Formula, Case, Functional, Remark, log10 of the fraction of impinging molecules that react at 400 °C
clean (100) surface of TiN, "reaction [C6H5N]H* + WOCl4 → [C6H5N]WOCl3* + HCl at a full inhibitor layer of aniline (bound by aniline → C6H6N* + ½ H2; 4.5 per nm²), less one molecule per cell,, 10 Pa gas pressure, 1.78 nm² cell", transition-state theory on optB88-vdW//r²SCAN+rVV10, not checked against measurements; an upper limit; with estimated vibrations, 0.0